Calculated properties

- AlB4P3As2 [R3m, #160]: PET-MAD-S 1.6 (machine-learned potential) min. optical phonon freq. at Γ (imag. as negative) 91.84 cm^-1